{"formula": "InRuSc2", "sg": "P4/mmm", "case": "(110) facet, 6.9 Å thick film", "xc": "v2-sregTM", "electronic DOS in a window of about ±0.2 eV centered on the Fermi energy [states/eV per atom]": 0.875}
{"formula": "PtY5S4", "sg": "I4/mmm", "case": "(100) facet, 3.9 Å thick film", "xc": "HSE06", "electronic DOS in a window of about ±0.2 eV centered on the Fermi energy [states/eV per atom]": 0.989}
{"formula": "ZnNiCoTi", "sg": "F-43m", "case": "(110) facet, 8.1 Å thick film", "xc": "r2SCAN+rVV10", "electronic DOS in a window of about ±0.2 eV centered on the Fermi energy [states/eV per atom]": 0.664}
{"formula": "YScGa", "case": "(100) film, about 8 Å thick (on the ordered crystal's own axes), with In for the outermost Ga", "xc": "SG4", "electronic DOS in a window of about ±0.2 eV centered on the Fermi energy [states/eV per atom]": 1.594}
{"formula": "PtLu2", "sg": "Pnma", "case": "(010) facet, 9.2 Å thick film", "xc": "PBEsol", "electronic DOS in a window of about ±0.2 eV centered on the Fermi energy [states/eV per atom]": 0.932}
{"formula": "Ni2Pd3", "sg": "C2/c", "xc": "HSE06", "electronic DOS in a window of about ±0.2 eV centered on the Fermi energy [states/eV per atom]": 0.343, "spin polarization near the Fermi level [%]": -42.45, "largest atomic spin magnetic moment [μ_B]": 1.488}
{"formula": "Al5Ni3PtRu", "sg": "P4mm", "case": "(110) facet, 8.4 Å thick film", "xc": "HSE12", "electronic DOS in a window of about ±0.2 eV centered on the Fermi energy [states/eV per atom]": 0.355}
{"formula": "Ru2LaGeSi", "sg": "I4mm", "case": "(100) facet, 8.5 Å thick film", "xc": "HSE06", "electronic DOS in a window of about ±0.2 eV centered on the Fermi energy [states/eV per atom]": 0.643}
{"formula": "Zn9Mg2Ca", "sg": "C2/m", "case": "(100) facet, 4.2 Å thick film", "xc": "PBEsol", "remark": "doubtful", "electronic DOS in a window of about ±0.2 eV centered on the Fermi energy [states/eV per atom]": 0.505}
{"formula": "Rh2MgCa2", "sg": "P4/mbm", "case": "(100) facet, 10.4 Å thick film", "xc": "r2SCAN", "electronic DOS in a window of about ±0.2 eV centered on the Fermi energy [states/eV per atom]": 0.412}
{"formula": "Al2ZnNi3", "sg": "P4/mmm", "case": "(110) facet, 8.1 Å thick film", "xc": "r2SCAN", "electronic DOS in a window of about ±0.2 eV centered on the Fermi energy [states/eV per atom]": 0.462}
{"formula": "Ni3Pd4Co", "sg": "P3m1", "case": "(11-20) facet, 6.6 Å thick film", "xc": "r2SCAN", "electronic DOS in a window of about ±0.2 eV centered on the Fermi energy [states/eV per atom]": 0.991, "spin polarization near the Fermi level [%]": -63.53, "largest atomic spin magnetic moment [μ_B]": 2.194}
{"formula": "CoMoNbTi", "sg": "Imm2", "xc": "AM05", "electronic DOS in a window of about ±0.2 eV centered on the Fermi energy [states/eV per atom]": 1.164, "average Fermi velocity [10⁵ m/s]": 2.769}
{"formula": "SnInZr", "sg": "Cmcm", "case": "(001) facet, 8.3 Å thick film", "xc": "r2SCAN+SOC", "electronic DOS in a window of about ±0.2 eV centered on the Fermi energy [states/eV per atom]": 0.677}
{"formula": "Ti3In2", "case": "(10-11) film, about 8 Å thick ({411} on the underlying cubic axes), with Cd for the outermost In", "xc": "r2SCAN", "electronic DOS in a window of about ±0.2 eV centered on the Fermi energy [states/eV per atom]": 0.872, "spin polarization near the Fermi level [%]": -13.71, "largest atomic spin magnetic moment [μ_B]": 0.981}
{"formula": "MgZn2-type Re2Lu", "case": "(10-10) facet, 9.2 Å thick film", "xc": "HSEsol", "electronic DOS in a window of about ±0.2 eV centered on the Fermi energy [states/eV per atom]": 0.424}
{"formula": "Fe3PtNi2", "case": "(110) film, about 7 Å thick (on the ordered crystal's own axes), with Ru for the outermost Fe", "xc": "HSE06", "electronic DOS in a window of about ±0.2 eV centered on the Fermi energy [states/eV per atom]": 0.419, "spin polarization near the Fermi level [%]": -22.01, "largest atomic spin magnetic moment [μ_B]": 3.340}
{"formula": "PdSbF6", "sg": "Fm-3m", "case": "(001) surface, 12.5 Å film", "xc": "r2SCAN", "electronic DOS in a window of about ±0.2 eV centered on the Fermi energy [states/eV per atom]": 0.736}
{"formula": "Ir6NbTi5", "sg": "Immm", "case": "(001) facet, 12.2 Å thick film", "xc": "PBEsol", "electronic DOS in a window of about ±0.2 eV centered on the Fermi energy [states/eV per atom]": 0.928}
{"formula": "GaNi2V", "sg": "P4/mmm", "case": "(110) facet, 3.7 Å thick film", "xc": "PBEsol", "electronic DOS in a window of about ±0.2 eV centered on the Fermi energy [states/eV per atom]": 1.172}
{"formula": "Co3Ni", "sg": "Pm-3m", "case": "(111) surface, 10.0 Å film", "xc": "HSE06", "remark": "doubtful: the cells may be in different spin or electronic states, so their differences needn't come from the stated change", "electronic DOS in a window of about ±0.2 eV centered on the Fermi energy [states/eV per atom]": 0.217, "spin polarization near the Fermi level [%]": 19.69, "largest atomic spin magnetic moment [μ_B]": 2.149}
{"formula": "SnHfS2", "sg": "R-3m", "case": "(11-20) facet, 13.9 Å thick film", "xc": "r2SCAN+SOC", "electronic DOS in a window of about ±0.2 eV centered on the Fermi energy [states/eV per atom]": 0.461}
{"formula": "Cr4Mo", "sg": "I4/m", "case": "(100) facet, 9.7 Å thick film", "xc": "r2SCAN+rVV10", "electronic DOS in a window of about ±0.2 eV centered on the Fermi energy [states/eV per atom]": 0.874}
{"formula": "AuNb4", "sg": "C2/m", "xc": "PBEsol", "electronic DOS in a window of about ±0.2 eV centered on the Fermi energy [states/eV per atom]": 0.903}
{"formula": "AlCu7", "sg": "R-3m", "case": "(11-20) facet, 3.9 Å thick film", "xc": "HSE06", "electronic DOS in a window of about ±0.2 eV centered on the Fermi energy [states/eV per atom]": 0.255}
{"formula": "NbTa2AsP2", "sg": "Amm2", "xc": "r2SCAN+D3(BJ)-ATM+SOC", "electronic DOS in a window of about ±0.2 eV centered on the Fermi energy [states/eV per atom]": 0.154}
{"formula": "W2VGeSi5", "sg": "Fmm2", "case": "(010) facet, 13.6 Å thick film", "xc": "SG4", "electronic DOS in a window of about ±0.2 eV centered on the Fermi energy [states/eV per atom]": 0.571}
{"formula": "ScZrGe", "sg": "P4/nmm", "case": "(001) surface, 7.5 Å film", "xc": "r2SCAN+rVV10", "electronic DOS in a window of about ±0.2 eV centered on the Fermi energy [states/eV per atom]": 0.504}
{"formula": "Co2TiP2", "sg": "P-3m1", "case": "(11-20) facet, 5.4 Å thick film", "xc": "r2SCAN", "electronic DOS in a window of about ±0.2 eV centered on the Fermi energy [states/eV per atom]": 0.998}
{"formula": "W2TaB4", "sg": "Immm", "case": "(100) facet, 7.7 Å thick film", "xc": "HSE06", "electronic DOS in a window of about ±0.2 eV centered on the Fermi energy [states/eV per atom]": 0.381}
{"formula": "In3TiZr4", "sg": "I4/mmm", "case": "(100) facet, 4.3 Å thick film", "xc": "r2SCAN", "electronic DOS in a window of about ±0.2 eV centered on the Fermi energy [states/eV per atom]": 1.169}
{"formula": "Mg2PdBi", "sg": "P4/mmm", "case": "(110) surface, 9.3 Å film", "xc": "LDA", "remark": "doubtful", "electronic DOS in a window of about ±0.2 eV centered on the Fermi energy [states/eV per atom]": 0.520}